Simulation summary

Within r²SCAN, with a core hole, orthorhombic SZO (Pnma) (element: Sr) is found to have a mean Sr 3d5/2 BE (with core hole) of 130.99 eV and a ΔE<sub>B</sub> of Sr 3d5/2 (max − min over sites) of 0.00 eV.